Relaxed structures from a DFT study of Ru at the coincidence interface of Rh(111) with Ta-terminated WC-type TaN(0001)

They can include metastable forms and reference structures, such as a clean host or a free molecule. Learned potentials proposed many of the starting structures, and made any amorphous part.

A periodic cell (N39Rh95RuTa52), relaxed in r2SCAN with the first 42 atoms held:
187
Lattice="10.7495 0 0 -5.3747 9.3093 0 -5.3747 3.1031 24.1894" pbc="T T T"
Rh 2.995 0.157 0.047
Rh 0.379 0.377 0.047
Rh -3.879 7.311 0.047
N 0.799 2.875 20.367
N 3.673 3.554 20.371
N -4.192 4.278 20.402
N -1.276 5.026 20.371
N 1.623 5.718 20.35
N -6.252 6.426 20.367
N -3.349 7.147 20.393
N -0.427 7.853 20.367
N 2.473 8.575 20.371
N -5.403 9.31 20.393
N -2.502 10.007 20.393
N 0.404 10.711 20.402
N -7.465 11.475 20.402
Ta 0.372 4.586 21.834
Ta 3.23 5.201 21.834
Ta 1.268 7.368 21.834
Ta -3.751 8.821 21.839
Ta 5.277 3.033 21.867
Ta -2.529 3.896 21.867
Ta -4.65 5.93 21.858
Ta -1.665 6.715 21.858
Ta -6.618 8.068 21.858
Ta -0.798 9.489 21.858
Ta -8.628 10.225 21.867
Ta -5.806 11.045 21.858
Ta -2.97 11.681 21.858
Rh 0.361 3.271 24.041
Rh 3.103 3.512 24.026
Rh -1.027 5.54 24.026
Rh 1.623 5.718 23.971
Rh -6.376 5.848 24.041
Rh 0.135 8.035 24.041
Rh -7.955 8.103 24.026
Rh -5.049 8.054 24.039
Rh -2.438 8.081 24.039
Rh -3.767 10.329 24.039
Rh -3.614 5.725 24.094
Rh -6.501 10.251 24.094
Rh -1.139 10.488 24.094
Rh 5.684 1.816 2.129
Rh 8.347 1.876 2.13
Rh 4.306 4.122 2.134
Rh -1.1 4.192 2.135
Rh 1.634 4.165 2.122
Rh 6.964 4.151 2.13
Rh 0.273 6.484 2.122
Rh 2.963 6.504 2.123
Rh 1.664 8.838 2.134
Rh 3.002 1.795 2.17
Rh 0.288 1.895 2.179
Rh -2.464 6.486 2.171
Rh 5.601 6.473 2.179
Rh -3.751 8.822 2.245
Rh -1.02 8.785 2.179
Rh 4.332 8.873 2.17
Rh -1.062 1.082 4.342
Rh 4.322 1.05 4.341
Rh 7.01 1.057 4.325
Rh -2.41 3.406 4.325
Rh 0.282 3.412 4.339
Rh 2.958 3.389 4.338
Rh 5.641 3.381 4.325
Rh -3.77 5.713 4.341
Rh -1.062 5.725 4.339
Rh 1.622 5.717 4.324
Rh 4.288 5.709 4.338
Rh 0.297 8.031 4.338
Rh 2.97 8.04 4.338
Rh 1.624 1.074 4.379
Rh -5.107 8.043 4.379
Rh -2.402 8.037 4.378
Rh -1.069 2.608 6.515
Rh 1.601 2.634 6.543
Rh 4.288 2.629 6.513
Rh 6.995 2.615 6.489
Rh 5.658 4.944 6.515
Rh -2.389 4.952 6.513
Rh 4.299 7.243 6.542
Rh -1.04 7.276 6.542
Rh 0.272 9.601 6.515
Rh 2.961 9.573 6.513
Rh 0.284 4.947 6.552
Rh 2.956 4.945 6.551
Rh -3.743 7.277 6.556
Rh 1.62 7.261 6.551
Rh -5.099 9.582 6.555
Rh -2.423 9.604 6.556
Rh 0.254 1.781 8.738
Rh 2.919 1.847 8.718
Rh 8.324 1.784 8.659
Rh 5.609 1.878 8.658
Rh -1.041 4.135 8.712
Rh 4.319 4.207 8.712
Rh 7.048 4.182 8.659
Rh -5.038 6.505 8.737
Rh -2.381 6.527 8.717
Ru -3.756 8.821 8.709
Rh 1.579 8.813 8.713
Rh 4.321 8.78 8.717
Rh -1.108 8.867 8.739
Rh 1.624 4.162 8.766
Rh 0.269 6.491 8.766
Rh 2.965 6.502 8.766
Rh -2.368 3.282 10.822
Rh 5.724 3.484 10.822
Rh 1.502 10.391 10.824
Rh 0.346 3.31 11.02
Rh 3.055 3.52 11.028
Rh -1 5.574 11.03
Rh -3.607 5.687 10.97
Rh 4.342 5.82 11.019
Rh -5.061 8.018 11.002
Rh 0.171 8.026 11.021
Rh -2.407 8.091 11.002
Rh 2.806 8.061 11.03
Rh -6.543 10.262 10.972
Rh -3.797 10.354 11.004
Rh -1.113 10.516 10.972
Rh 1.621 5.718 11.118
Ta -0.434 1.732 13.205
Ta 2.411 2.371 13.209
Ta 5.285 3.035 13.197
Ta -2.53 3.891 13.197
Ta 0.369 4.583 13.244
Ta 3.234 5.199 13.244
Ta -4.645 5.929 13.205
Ta -1.67 6.711 13.208
Ta 1.269 7.372 13.244
Ta 4.13 8.073 13.208
Ta -3.752 8.821 13.202
Ta -0.801 9.494 13.205
Ta 2.117 10.229 13.197
N -2.086 2.162 14.666
N 0.801 2.874 14.698
N 3.675 3.553 14.697
N -4.191 4.283 14.666
N -1.276 5.024 14.697
N 1.624 5.718 14.721
N 4.499 6.428 14.698
N -3.35 7.148 14.664
N -0.428 7.853 14.698
N 2.473 8.577 14.697
N -5.401 9.31 14.665
N -2.503 10.006 14.665
N 0.4 10.71 14.666
Ta 2.453 2.37 16.095
Ta 5.344 3.084 16.09
Ta -2.518 3.814 16.09
Ta 0.379 4.529 16.107
Ta 3.276 5.236 16.107
Ta -4.587 5.954 16.092
Ta -1.69 6.674 16.095
Ta 1.215 7.39 16.107
Ta -6.641 8.11 16.095
Ta -3.751 8.821 16.085
Ta -0.85 9.531 16.092
Ta 2.045 10.258 16.09
Ta -5.816 10.978 16.092
N 0.797 2.853 17.533
N 3.694 3.558 17.533
N -4.17 4.282 17.533
N -1.282 5.005 17.533
N 1.623 5.718 17.535
N -6.231 6.435 17.533
N -3.344 7.15 17.53
N -0.445 7.867 17.533
N 2.459 8.591 17.534
N -5.402 9.305 17.53
N -2.507 10.009 17.53
N 0.39 10.728 17.533
N -7.472 11.454 17.533
Ta 5.344 3.083 18.977
Ta -2.519 3.814 18.977
Ta 0.379 4.529 18.964
Ta 3.275 5.235 18.964
Ta -4.587 5.954 18.972
Ta -1.691 6.674 18.97
Ta 1.216 7.39 18.964
Ta -6.641 8.11 18.97
Ta -3.751 8.821 18.971
Ta -0.85 9.531 18.972
Ta -8.704 10.258 18.977
Ta -5.817 10.979 18.972
Ta -2.922 11.679 18.97

A periodic cell (N39Rh95RuTa52), relaxed in r2SCAN with the first 42 atoms held:
187
Lattice="10.7495 0 0 -5.3747 9.3093 0 -5.3747 3.1031 24.1894" pbc="T T T"
Rh 2.995 0.157 0.047
Rh 0.379 0.377 0.047
Rh -3.879 7.311 0.047
N 0.799 2.875 20.367
N 3.673 3.554 20.371
N -4.192 4.278 20.402
N -1.276 5.026 20.371
N 1.623 5.718 20.35
N -6.252 6.426 20.367
N -3.349 7.147 20.393
N -0.427 7.853 20.367
N 2.473 8.575 20.371
N -5.403 9.31 20.393
N -2.502 10.007 20.393
N 0.404 10.711 20.402
N -7.465 11.475 20.402
Ta 0.372 4.586 21.834
Ta 3.23 5.201 21.834
Ta 1.268 7.368 21.834
Ta -3.751 8.821 21.839
Ta 5.277 3.033 21.867
Ta -2.529 3.896 21.867
Ta -4.65 5.93 21.858
Ta -1.665 6.715 21.858
Ta -6.618 8.068 21.858
Ta -0.798 9.489 21.858
Ta -8.628 10.225 21.867
Ta -5.806 11.045 21.858
Ta -2.97 11.681 21.858
Rh 0.361 3.271 24.041
Rh 3.103 3.512 24.026
Rh -1.027 5.54 24.026
Rh 1.623 5.718 23.971
Rh -6.376 5.848 24.041
Rh 0.135 8.035 24.041
Rh -7.955 8.103 24.026
Rh -5.049 8.054 24.039
Rh -2.438 8.081 24.039
Rh -3.767 10.329 24.039
Rh -3.614 5.725 24.094
Rh -6.501 10.251 24.094
Rh -1.139 10.488 24.094
Rh 5.686 1.816 2.134
Rh 8.35 1.876 2.134
Rh 4.309 4.123 2.134
Rh -1.097 4.193 2.135
Rh 1.637 4.165 2.12
Rh 6.966 4.154 2.134
Rh 0.275 6.485 2.122
Rh 2.965 6.505 2.123
Rh 1.667 8.839 2.134
Rh 3.004 1.796 2.167
Rh 0.291 1.896 2.175
Rh -2.462 6.486 2.17
Rh 5.604 6.473 2.179
Rh -3.749 8.822 2.245
Rh -1.017 8.786 2.179
Rh 4.333 8.874 2.169
Rh -1.054 1.083 4.341
Rh 4.324 1.05 4.342
Rh 7.014 1.056 4.326
Rh -2.405 3.405 4.326
Rh 0.287 3.413 4.337
Rh 2.961 3.39 4.337
Rh 5.643 3.381 4.326
Rh -3.767 5.716 4.347
Rh -1.055 5.725 4.338
Rh 1.626 5.715 4.316
Rh 4.289 5.71 4.338
Rh 0.301 8.031 4.338
Rh 2.972 8.04 4.338
Rh 1.628 1.076 4.376
Rh -5.106 8.045 4.377
Rh -2.397 8.04 4.377
Rh -1.067 2.61 6.517
Rh 1.606 2.631 6.545
Rh 4.295 2.631 6.512
Rh 7 2.62 6.484
Rh -2.381 4.95 6.513
Rh 2.958 4.95 6.549
Rh 5.659 4.942 6.517
Rh 0.291 4.95 6.549
Rh 4.309 7.246 6.542
Rh -3.74 7.27 6.541
Rh -1.045 7.277 6.539
Rh -5.105 9.591 6.54
Rh -2.408 9.61 6.541
Rh 0.289 9.595 6.53
Rh 2.954 9.568 6.526
Rh 1.623 7.266 6.56
Rh 0.251 1.797 8.735
Rh 8.319 1.776 8.662
Rh 2.933 1.859 8.715
Rh 5.623 1.874 8.656
Rh -1.034 4.142 8.711
Rh -3.694 4.181 8.658
Rh 4.324 4.208 8.713
Rh -5.045 6.497 8.732
Rh -2.372 6.519 8.714
Rh -3.751 8.824 8.723
Ru 1.587 8.822 8.706
Rh 4.299 8.784 8.716
Rh -1.073 8.869 8.734
Rh 1.629 4.169 8.765
Rh 0.281 6.511 8.765
Rh 2.959 6.518 8.768
Rh -2.359 3.285 10.821
Rh 5.734 3.485 10.822
Rh 1.51 10.396 10.819
Rh 0.353 3.314 11.021
Rh 3.064 3.521 11.031
Rh -0.993 5.58 11.029
Rh -3.604 5.691 10.964
Rh 4.345 5.82 11.02
Rh -5.057 8.021 11.011
Rh 0.185 8.029 11.004
Rh -2.397 8.091 11.013
Rh 2.815 8.056 11.015
Rh -6.534 10.265 10.973
Rh -3.788 10.356 11.012
Rh -1.104 10.517 10.97
Rh 1.627 5.717 11.122
Ta -0.433 1.733 13.206
Ta 2.406 2.37 13.208
Ta 5.283 3.035 13.197
Ta -2.533 3.89 13.197
Ta 0.367 4.586 13.245
Ta 3.233 5.198 13.244
Ta -4.644 5.93 13.204
Ta -1.674 6.713 13.208
Ta 1.27 7.374 13.242
Ta -6.615 8.074 13.208
Ta -3.751 8.823 13.205
Ta -0.802 9.492 13.203
Ta 2.119 10.226 13.199
N -2.088 2.163 14.666
N 0.801 2.874 14.7
N 3.675 3.554 14.697
N -4.192 4.283 14.666
N -1.277 5.024 14.697
N 1.623 5.719 14.72
N 4.499 6.429 14.698
N -3.35 7.149 14.665
N -0.429 7.854 14.697
N 2.472 8.578 14.697
N -5.401 9.31 14.666
N -2.503 10.007 14.665
N 0.399 10.71 14.665
Ta 2.452 2.371 16.095
Ta 5.343 3.084 16.089
Ta -2.518 3.814 16.089
Ta 0.379 4.529 16.107
Ta 3.276 5.236 16.106
Ta -4.587 5.954 16.092
Ta -1.69 6.674 16.094
Ta 1.215 7.391 16.106
Ta -6.642 8.111 16.095
Ta -3.751 8.822 16.086
Ta -0.851 9.532 16.092
Ta 2.044 10.258 16.09
Ta -5.817 10.979 16.093
N 0.797 2.853 17.533
N 3.694 3.559 17.533
N -4.171 4.282 17.533
N -1.283 5.005 17.534
N 1.623 5.719 17.535
N -6.231 6.435 17.533
N -3.344 7.15 17.53
N -0.445 7.867 17.533
N 2.458 8.592 17.534
N -5.402 9.305 17.531
N -2.507 10.01 17.53
N 0.389 10.728 17.533
N -7.473 11.454 17.533
Ta 5.344 3.083 18.977
Ta -2.519 3.814 18.977
Ta 0.379 4.529 18.964
Ta 3.275 5.235 18.964
Ta -4.587 5.954 18.972
Ta -1.691 6.674 18.97
Ta 1.216 7.391 18.964
Ta -6.641 8.11 18.97
Ta -3.752 8.821 18.971
Ta -0.85 9.532 18.972
Ta -8.704 10.258 18.977
Ta -5.817 10.979 18.972
Ta -2.923 11.68 18.97

A periodic cell (N39Rh95RuTa52), relaxed in r2SCAN with the first 42 atoms held:
187
Lattice="10.7495 0 0 -5.3747 9.3093 0 -5.3747 3.1031 24.1894" pbc="T T T"
Rh 2.995 0.157 0.047
Rh 0.379 0.377 0.047
Rh -3.879 7.311 0.047
N 0.799 2.875 20.367
N 3.673 3.554 20.371
N -4.192 4.278 20.402
N -1.276 5.026 20.371
N 1.623 5.718 20.35
N -6.252 6.426 20.367
N -3.349 7.147 20.393
N -0.427 7.853 20.367
N 2.473 8.575 20.371
N -5.403 9.31 20.393
N -2.502 10.007 20.393
N 0.404 10.711 20.402
N -7.465 11.475 20.402
Ta 0.372 4.586 21.834
Ta 3.23 5.201 21.834
Ta 1.268 7.368 21.834
Ta -3.751 8.821 21.839
Ta 5.277 3.033 21.867
Ta -2.529 3.896 21.867
Ta -4.65 5.93 21.858
Ta -1.665 6.715 21.858
Ta -6.618 8.068 21.858
Ta -0.798 9.489 21.858
Ta -8.628 10.225 21.867
Ta -5.806 11.045 21.858
Ta -2.97 11.681 21.858
Rh 0.361 3.271 24.041
Rh 3.103 3.512 24.026
Rh -1.027 5.54 24.026
Rh 1.623 5.718 23.971
Rh -6.376 5.848 24.041
Rh 0.135 8.035 24.041
Rh -7.955 8.103 24.026
Rh -5.049 8.054 24.039
Rh -2.438 8.081 24.039
Rh -3.767 10.329 24.039
Rh -3.614 5.725 24.094
Rh -6.501 10.251 24.094
Rh -1.139 10.488 24.094
Rh 5.685 1.813 2.132
Rh 8.349 1.872 2.134
Rh 4.308 4.119 2.133
Rh 6.966 4.15 2.134
Rh -1.098 4.19 2.132
Rh 1.634 4.162 2.119
Rh 0.274 6.481 2.12
Rh 2.965 6.501 2.123
Rh 1.666 8.836 2.133
Rh 3.003 1.793 2.17
Rh 0.289 1.893 2.179
Rh -2.462 6.482 2.171
Rh 5.603 6.47 2.179
Rh -3.75 8.819 2.245
Rh -1.018 8.783 2.177
Rh 4.333 8.871 2.17
Rh 4.322 1.044 4.345
Rh -1.059 1.077 4.348
Rh 7.011 1.052 4.324
Rh -2.406 3.402 4.321
Rh 0.285 3.409 4.339
Rh 2.959 3.385 4.333
Rh 5.643 3.377 4.324
Rh -3.766 5.709 4.347
Rh -1.058 5.718 4.339
Rh 1.624 5.711 4.323
Rh 4.288 5.702 4.337
Rh 0.299 8.022 4.331
Rh 2.969 8.033 4.337
Rh 1.626 1.071 4.376
Rh -5.106 8.037 4.377
Rh -2.397 8.032 4.376
Rh -1.069 2.604 6.516
Rh 1.606 2.623 6.543
Rh 4.303 2.618 6.527
Rh 6.988 2.6 6.5
Rh -2.385 4.941 6.514
Rh 2.958 4.937 6.546
Rh 5.66 4.939 6.511
Rh 4.303 7.238 6.544
Rh -3.739 7.258 6.54
Rh -1.041 7.272 6.543
Rh 1.621 7.253 6.547
Rh -5.104 9.584 6.541
Rh -2.414 9.599 6.535
Rh 0.277 9.601 6.524
Rh 2.965 9.564 6.51
Rh 0.287 4.94 6.552
Rh 0.252 1.787 8.736
Rh 8.312 1.774 8.661
Rh 2.947 1.854 8.711
Ru 5.618 1.869 8.651
Rh -1.041 4.127 8.714
Rh 4.332 4.182 8.707
Rh 7.047 4.156 8.658
Rh -2.376 6.507 8.716
Rh 5.706 6.483 8.73
Rh -3.749 8.814 8.72
Rh 1.578 8.811 8.707
Rh 4.312 8.772 8.712
Rh -1.083 8.874 8.734
Rh 1.628 4.155 8.766
Rh 0.273 6.486 8.767
Rh 2.968 6.491 8.766
Rh -2.361 3.263 10.835
Rh 5.728 3.465 10.813
Rh 1.51 10.372 10.815
Rh 0.353 3.303 11.023
Rh 3.063 3.511 11.034
Rh -1 5.564 11.032
Rh -3.61 5.672 10.963
Rh 4.35 5.802 11.013
Rh -5.059 8.008 11.013
Rh 0.174 8.015 11.028
Rh 2.811 8.047 11.025
Rh -2.405 8.08 11.01
Rh -6.534 10.248 10.967
Rh -3.785 10.348 11.009
Rh -1.109 10.501 10.952
Rh 1.623 5.709 11.117
Ta -0.438 1.736 13.204
Ta 2.404 2.37 13.209
Ta 5.282 3.036 13.198
Ta -2.535 3.9 13.199
Ta 0.368 4.586 13.244
Ta 3.235 5.2 13.242
Ta -4.643 5.936 13.204
Ta -1.667 6.719 13.207
Ta 1.273 7.375 13.244
Ta -6.617 8.079 13.207
Ta -3.751 8.825 13.205
Ta -0.799 9.497 13.205
Ta 2.116 10.239 13.2
N -2.088 2.167 14.667
N 0.8 2.876 14.699
N 3.675 3.557 14.696
N -4.192 4.287 14.668
N -1.277 5.027 14.698
N 1.624 5.721 14.72
N 4.499 6.432 14.697
N -3.348 7.152 14.665
N -0.427 7.857 14.698
N 2.473 8.581 14.696
N -5.402 9.313 14.666
N -2.504 10.008 14.666
N 0.399 10.714 14.668
Ta 2.452 2.373 16.095
Ta 5.343 3.087 16.09
Ta -2.519 3.817 16.09
Ta 0.379 4.531 16.107
Ta 3.276 5.238 16.106
Ta -4.587 5.957 16.092
Ta -1.69 6.677 16.095
Ta 1.216 7.393 16.107
Ta -6.642 8.113 16.094
Ta -3.751 8.824 16.086
Ta -0.85 9.534 16.092
Ta 2.045 10.261 16.09
Ta -5.817 10.981 16.092
N 0.797 2.855 17.533
N 3.694 3.56 17.534
N -4.171 4.284 17.533
N -1.282 5.007 17.534
N 1.623 5.72 17.535
N -6.231 6.437 17.533
N -3.344 7.152 17.531
N -0.445 7.869 17.533
N 2.459 8.594 17.534
N -5.402 9.307 17.531
N -2.507 10.011 17.531
N 0.39 10.73 17.533
N -7.473 11.456 17.533
Ta 5.344 3.084 18.977
Ta -2.519 3.815 18.977
Ta 0.379 4.53 18.964
Ta 3.275 5.236 18.964
Ta -4.587 5.955 18.972
Ta -1.691 6.675 18.97
Ta 1.216 7.391 18.964
Ta -6.641 8.111 18.97
Ta -3.752 8.822 18.971
Ta -0.85 9.533 18.972
Ta -8.704 10.259 18.977
Ta -5.817 10.98 18.972
Ta -2.923 11.68 18.97

A periodic cell (N39Rh95RuTa52), relaxed in r2SCAN with the first 42 atoms held:
187
Lattice="10.7495 0 0 -5.3747 9.3093 0 -5.3747 3.1031 24.1894" pbc="T T T"
Rh 2.995 0.157 0.047
Rh 0.379 0.377 0.047
Rh -3.879 7.311 0.047
N 0.799 2.875 20.367
N 3.673 3.554 20.371
N -4.192 4.278 20.402
N -1.276 5.026 20.371
N 1.623 5.718 20.35
N -6.252 6.426 20.367
N -3.349 7.147 20.393
N -0.427 7.853 20.367
N 2.473 8.575 20.371
N -5.403 9.31 20.393
N -2.502 10.007 20.393
N 0.404 10.711 20.402
N -7.465 11.475 20.402
Ta 0.372 4.586 21.834
Ta 3.23 5.201 21.834
Ta 1.268 7.368 21.834
Ta -3.751 8.821 21.839
Ta 5.277 3.033 21.867
Ta -2.529 3.896 21.867
Ta -4.65 5.93 21.858
Ta -1.665 6.715 21.858
Ta -6.618 8.068 21.858
Ta -0.798 9.489 21.858
Ta -8.628 10.225 21.867
Ta -5.806 11.045 21.858
Ta -2.97 11.681 21.858
Rh 0.361 3.271 24.041
Rh 3.103 3.512 24.026
Rh -1.027 5.54 24.026
Rh 1.623 5.718 23.971
Rh -6.376 5.848 24.041
Rh 0.135 8.035 24.041
Rh -7.955 8.103 24.026
Rh -5.049 8.054 24.039
Rh -2.438 8.081 24.039
Rh -3.767 10.329 24.039
Rh -3.614 5.725 24.094
Rh -6.501 10.251 24.094
Rh -1.139 10.488 24.094
Rh 5.68 1.813 2.133
Rh 8.345 1.873 2.133
Rh 4.303 4.12 2.132
Rh -1.102 4.191 2.136
Rh 1.632 4.162 2.122
Rh 6.96 4.151 2.132
Rh 0.27 6.482 2.12
Rh 2.961 6.503 2.123
Rh 1.662 8.836 2.133
Rh 2.999 1.793 2.17
Rh 0.285 1.893 2.178
Rh -2.467 6.484 2.169
Rh 5.599 6.471 2.178
Rh -3.754 8.82 2.245
Rh -1.022 8.783 2.179
Rh 4.329 8.872 2.17
Rh 4.316 1.046 4.346
Rh -1.065 1.077 4.348
Rh 7.005 1.052 4.325
Rh -2.414 3.402 4.322
Rh 0.278 3.411 4.336
Rh 2.954 3.387 4.338
Rh 5.636 3.378 4.324
Rh -3.774 5.712 4.346
Rh -1.064 5.72 4.335
Rh 1.618 5.714 4.324
Rh 4.282 5.706 4.337
Rh 0.293 8.026 4.337
Rh 2.964 8.035 4.338
Rh 1.62 1.071 4.377
Rh -5.112 8.039 4.377
Rh -2.405 8.034 4.376
Rh -1.077 2.607 6.517
Rh 1.595 2.626 6.542
Rh 4.285 2.625 6.512
Rh 6.992 2.61 6.485
Rh -2.393 4.945 6.513
Rh 2.948 4.941 6.549
Rh 5.651 4.936 6.513
Rh 4.297 7.242 6.543
Rh -3.748 7.262 6.539
Rh -1.05 7.269 6.538
Rh -5.112 9.585 6.54
Rh -2.418 9.603 6.542
Rh 0.268 9.595 6.517
Rh 2.952 9.569 6.514
Rh 0.278 4.941 6.552
Rh 1.613 7.255 6.551
Rh 0.24 1.791 8.736
Rh 8.309 1.777 8.665
Rh 2.92 1.852 8.723
Rh 5.597 1.869 8.663
Rh -1.052 4.132 8.715
Rh 4.311 4.204 8.705
Rh 7.039 4.172 8.659
Rh -2.384 6.514 8.718
Rh 5.697 6.487 8.734
Rh -3.766 8.815 8.721
Rh 1.577 8.805 8.713
Rh 4.302 8.777 8.717
Rh -1.103 8.868 8.749
Rh 1.615 4.158 8.767
Rh 0.262 6.489 8.769
Rh 2.957 6.495 8.77
Rh -2.38 3.272 10.827
Rh 5.71 3.459 10.815
Rh 1.477 10.376 10.835
Ru -1.121 10.503 10.937
Rh 0.335 3.308 11.026
Rh 3.057 3.497 11.021
Rh -1.01 5.567 11.033
Rh -3.621 5.68 10.963
Rh 4.336 5.808 11.017
Rh -5.068 8.015 11.012
Rh 0.165 8.017 11.028
Rh -2.409 8.098 11.021
Rh 2.803 8.055 11.031
Rh -6.546 10.258 10.97
Rh -3.789 10.357 11.007
Rh 1.614 5.713 11.12
Ta -0.431 1.732 13.204
Ta 2.405 2.366 13.209
Ta 5.289 3.038 13.196
Ta -2.526 3.899 13.197
Ta 0.369 4.589 13.245
Ta 3.235 5.196 13.242
Ta -4.64 5.937 13.204
Ta -1.665 6.72 13.208
Ta 1.273 7.373 13.244
Ta -6.616 8.073 13.208
Ta -3.756 8.827 13.205
Ta -0.792 9.504 13.196
Ta 2.13 10.235 13.2
N -2.083 2.166 14.668
N 0.803 2.875 14.699
N 3.678 3.553 14.694
N -4.187 4.286 14.665
N -1.274 5.027 14.699
N 1.626 5.719 14.721
N 4.5 6.429 14.698
N -3.346 7.151 14.665
N -0.426 7.852 14.698
N 2.475 8.58 14.697
N -5.4 9.31 14.667
N -2.502 10.009 14.661
N 0.404 10.715 14.663
Ta 2.455 2.372 16.094
Ta 5.346 3.086 16.089
Ta -2.516 3.816 16.09
Ta 0.381 4.53 16.107
Ta 3.278 5.237 16.106
Ta -4.585 5.956 16.092
Ta -1.688 6.677 16.094
Ta 1.217 7.393 16.106
Ta -6.64 8.111 16.095
Ta -3.749 8.823 16.086
Ta -0.848 9.533 16.09
Ta 2.047 10.259 16.09
Ta -5.815 10.98 16.093
N 0.798 2.854 17.533
N 3.696 3.559 17.533
N -4.169 4.283 17.533
N -1.281 5.006 17.534
N 1.625 5.719 17.535
N -6.23 6.436 17.533
N -3.343 7.151 17.531
N -0.443 7.868 17.532
N 2.46 8.593 17.534
N -5.401 9.306 17.531
N -2.505 10.011 17.53
N 0.391 10.729 17.532
N -7.471 11.456 17.533
Ta 5.344 3.084 18.977
Ta -2.518 3.814 18.977
Ta 0.379 4.529 18.964
Ta 3.276 5.235 18.964
Ta -4.586 5.954 18.972
Ta -1.69 6.675 18.97
Ta 1.216 7.391 18.964
Ta -6.641 8.111 18.97
Ta -3.751 8.822 18.971
Ta -0.849 9.532 18.971
Ta -8.704 10.258 18.977
Ta -5.816 10.979 18.972
Ta -2.922 11.68 18.97
